Calculations on N on O's site next to Sn on Hf's site in monoclinic HfO2 [P21/c] (charge +1, on the O site with 3 Hf at 2.04 to 2.14 Å, atom: Hf with 6 O at 2.04 to 2.26 Å and 1 N at 2.20 Å, 2.2 Å from the defect) with r²SCAN yield a ground-state q$_{Bader}$(Hf) of 2.62 e and a Δq$_{Bader}$(Hf) relative to the pristine bulk of -0.03 e. With r²SCAN+rVV10, we obtain for an N atom (in C6H18N3Ti; bonded to 2 C and Ti, and to Al of the surface; one of 2 alike) of the adsorbed product of the step Ti(NMe2)4 → Ti(NMe2)3* + NMe2* on clean AlN(10-10) (at a coverage of 1.08/nm²) (remark: the product may have lower forms) a smallest bond length d(N–C) of 1.46 Å, a maximum bond distance r$_{max}$(N–C) of 1.47 Å, a length of the N–Ti bond of 2.28 Å, an interatomic distance of the N-Al bond (adsorbate to substrate) of 1.91 Å and a vertical distance above the highest heavy atom of the adsorbate-free surface of 1.9 Å. With r²SCAN, we obtain for the Ti$_\text{Ga}$–V$_\text{O}$ pair in β-Ga$_{2}$O$_{3}$ (Ga site with 6 O neighbours at a mean 2.00 Å and O site with 3 Ga neighbours at a mean 1.87 Å, magnetic moment 0 μ_B at q = +1 and 1 μ_B at q = 0) (remark: the pair isn't bound at some charges; from an extrapolated curve; such values missed their lab check) a reorganisation energy λ for q = 0, starting at the q = +1 equilibrium geometry of 0.99 eV and a Huang-Rhys parameter for charge state 0, from the relaxed geometry of charge state +1 of 25. With HSE06, we obtain for the N$_\text{O}$–N$_\text{O}$ pair in baddeleyite (ZrO$_{2}$) (charge +1, spin 1/2, on the O site with 3 Zr at a mean 2.09 Å and the O site with 3 Zr at a mean 2.09 Å, about C1 symmetry, nucleus: O with 3 Zr at 2.06 to 2.12 Å, 2.74 Å from the atom with the most spin) a ¹⁷O principal hyperfine coupling constant (smallest in magnitude) of -3.14 MHz, a principal component of A(¹⁷O) with the second-largest magnitude of -3.16 MHz, a largest-magnitude principal value of the ¹⁷O hyperfine tensor of -12.2 MHz and a core-polarisation term of the isotropic ¹⁷O HFCC of 2.27 MHz. With r²SCAN ΔSCF on r²SCAN+rVV10 geometries, we obtain for a Si atom (in Cl5Si2; bonded to 3 Cl and Si) of reacted Si2Cl6 (split into Cl5Si2 (on As) and Cl (on Ga)) on clean In$_{0.5}$Ga$_{0.5}$As(110) (at a coverage of 0.69/nm²) (remark: not checked against measurements; the alloy is an ordered stand-in; other products may be lower) a ΔBE(Si 2p3/2) vs. Si bonded to 3 Cl and Si in Si$_{2}$Cl$_{6}$(g) of -1.35 eV, a Si 2p3/2 BE shift due to initial-state effects (ref. Si bound to 3 Cl and Si in Si$_{2}$Cl$_{6}$ vapour) of 0.13 eV and a Si 2p3/2 final-state shift vs. Si with 3 Cl and one Si as nearest neighbors in Si$_{2}$Cl$_{6}$ vapor of -1.48 eV. Calculations on the band of the C-H stretch of CH3 bonded to N (one mode per cell) at the reacting site after the step Hf-O-H* + SiH(NMe2)3 → Hf-O-SiH(NMe2)2* + HNMe2 (earlier: HfCl4 binds at O-H and loses Cl as HCl, then H2O replaces the grafted group's Cl with OH, releasing HCl (three times)) on α-cristobalite SiO2(101) with 4.9 single silanols per nm² (1.6 nm² cell) with PBEsol (remark: not checked against measurements; the product may have lower forms) yield an IR intensity per cell with the field normal to the surface of 1.1 km/mol. With r²SCAN, we obtain for the recoil ejection of F from the surface of F/Al(111) at a coverage of 10.9 atoms/nm² (fluorine at the very top of the slab, attached through 1 F–Al bond, recoiling perpendicularly outward, 0 K, 0.83 nm² cell) (remark: this method missed its lab check on differences between elements' cohesive energies) a ΔE for removal of neutral F to infinity (all atoms frozen) of 7.04 eV. Calculations on Cu(CH3COCHCOCH3)2 in solid form (molecular crystal, SG P21/c, 2 f.u./primitive cell) with r²SCAN+rVV10//rev-vdW-DF2 (remark: the same calculation in rev-vdW-DF2 missed its lab check on differences between like compounds; melting and decomposition are ignored) yield a log10 of the vapor pressure in Pa at 150 °C of 0.3. With r²SCAN+rVV10//rev-vdW-DF2, we obtain for the reaction SiIN(C(CH3)(NCH3))(CH3)* → SiN(C(CH3)(NCH3))(CH3)* + I* on Co/Si-terminated CoSi2(110) (remark: not checked against measurements) a reaction energy for separately adsorbed reactants and products of -0.91 eV. With ωB97M-V//ωB97X-D3(BJ), we obtain for the reactant complex of the gas-phase protolysis PtF6 + CH3SH → Pt(CH3S)F5 + HF (triplet) (remark: not checked against measurements; strong spin-orbit coupling is left out) an enthalpy relative to the separated reactants at 298 K of -217.0 kJ/mol. With r²SCAN, we obtain for interfacial Zr in the Mo(110)/Ti-TiN(111) coincidence interface (Ti-terminated TiN) (one impurity atom per 0.98 nm², near-coincidence match of 14:13 surface cells, in-plane rotation 0.8°, misfit accommodated by straining TiN 0.2% and -2.7%) (remark: this method missed its lab check; an idealized interface, with no sites tried inside the TiN) a Rice-Wang change in work of separation per solute atom, solute on the Mo fracture surface (negative if embrittling) of -1.20 eV and a W$_{sep}$(segregated) − W$_{sep}$(clean), solute on the Mo free surface of -0.20 J/m2. Calculations on a Zn atom (bonded to 4 O; 3.85 Å from the defect) at an O vacancy (charge +2; the missing O was bonded to 2 Ga and 1 Zn; nearest metals Ga at 1.9 Å, Zn at 2.2 Å, Zn at 3.3 Å, Zn at 3.5 Å and Zn at 3.5 Å) in amorphous Ga-Zn mixed oxide with a molar Ga-to-Zn ratio of 1:5 with LAK on r²SCAN geometries (remark: such values missed their lab check; a learned potential made the glass; includes a lasting rearrangement of the glass) yield a ⁶⁷Zn quadrupolar coupling constant C_Q of 30.6 MHz. Calculations on the reaction Si(OH)$_{3}$-SiH$_{2}$SiH$_{3}$ + H2O (Si-Si cleavage, aqueous, Si cluster model) (neat H₂O, associative path, 3 added explicit H₂O) with ωB97M-V/C-PCM//B3LYP-D4 (remark: this method missed its lab check; the change with temperature is unreliable) yield a log10 k (Eyring, per bond, k in s⁻¹, 80 °C, pure water) of -2.9 and a log10 k (Eyring, per bond, k in s⁻¹, 160 °C, pure water) of -1.7. With r²SCAN+rVV10 on rev-vdW-DF2 geometries, we obtain for an ordered monolayer of the phosphonic acid C8H19O3P (R-PO(OH)2 → RPO3H* + ½ H2, R = octyl) on bare NiAl(110) (3.46 molecules per nm², 2 per cell) (remark: this kind of calculation missed its lab check; such changes were mostly too negative) a work function difference (coated minus uncoated) of -1.77 eV. With TASK on r²SCAN+rVV10 geometries, we obtain for Te-site-doped 2H-MoTe$_{2}$ (P63/mmc) with an atomic ratio As/(Te + As) of 1.56% (4.1×10²⁰ cm⁻³) (bulk layered host at its undoped r2SCAN+rVV10 lattice constants, regularly spaced neutral dopants, without spin-orbit effects) (remark: the same calculation in HSE06 missed its lab check; the sampled k-points may miss some valleys) an absorption-edge blueshift for the pristine host with as many holes and a uniform compensating background of 0.087 eV, a m*$_{h}$,opt of the undoped host at matched carrier density with jellium compensation of 1.11 m_e and an unscreened plasma energy E$_{p}$ of the host crystal with the same hole density compensated by jellium instead of dopant ions of 0.711 eV. With LC-ωPBE-D3(BJ)/SMD//B3LYP-D4, we obtain for F⁻-induced Si–Si bond scission in the silicon model cluster SiH$_{2}$(SiH$_{3}$)–SiH$_{3}$ in water (no explicit water beyond the model, etchant concentration 1 mol·L⁻¹, associative mechanism) (remark: this method missed its lab check; no saddle was found, so a constrained structure stands in for it; with so few waters the separated reactants lie too high, so the etchant seems too reactive) a ΔG of TS1 for Si-F bond formation at 25 °C with respect to the separate reactants of 10.4 kJ/mol and a relative Gibbs energy of TS2 (Si-Si cleavage, 25 °C, separated reactants = 0) of 54.3 kJ/mol.